Simulation summary

| Crystal | Symmetry | Case | Method | Remark | Result |
|---|---|---|---|---|---|
| ordered In₀.₂₅Ga₀.₂₅Al₀.₅P | Pmm2 | Ru-for-Ga substitution (Ru_Ga), substituted fraction x = 1/4 | SCAN0 | doubtful | theoretical largest gap near EF 1.555 eV; theoretical occupied-unoccupied gap 1.555 eV |
| AgAuIn₂Te₈ | P1̄ | - | OFR2 | - | theoretical band gap 0.00 eV |
| PSe₂Y₃ | P3̄m1 | (112̄0) slab, 8.0 Å slab | HSE06 | doubtful: it includes the strain energy of another functional's geometry | specific surface energy 1.18 J m-2 |
| NiPV₆ | P3 | - | r2SCAN | - | cell length a 6.545 angstrom; lattice parameter c 7.989 angstrom; mass per unit volume 6.645 g/cm³; ⟨dNN⟩ 2.353 angstrom; average distance from Ni to its 12 nearest neighbors 2.606 angstrom |
| Rh5Co7 | P3m1 | Ag substituting for Rh (site 4 of 5), 20% Ag | HISS | - | largest atomic spin magnetic moment 2.315 μB |
| Mg₄MnSTe₄ | I4̄ | (100) slab, 4.9 Å slab | PBEsol | - | largest atomic spin magnetic moment 4.297 μB |
| Nb₂Te₃ | P2₁/m | (010) slab, 5.4 Å slab | HSE12s | - | theoretical lowest direct band-gap energy E_dir 0.682 eV |
| Hf₂NbPd₉ | P4/mmm | Zr-for-Hf substitution (Zr_Hf), substituted fraction x = 1/4 | PBEsol | - | substitution energy 0.18 eV |